First-principles data

At the HSE06 hybrid DFT level, Pt5PdGe2Si (space group Amm2) shows an average volume per atom of 15 Å³ per atom. According to MACE-MPA-0 (machine-learned potential), Cu₂MgSiSe₂Te₂ (space group Fmm2) has an E_form of -0.4 eV/atom. According to HSE06 hybrid DFT, IrPt2Fe (space group Pmmm) (remark: not the ground state; doubtful) has a minimum optical phonon frequency ω_min at the Γ point (imaginary modes negative) of 89.52 cm-1. At the mBEEF level, TiZrB₄ (space group P6/mmm) shows an average volume per atom of 9 Å³ per atom.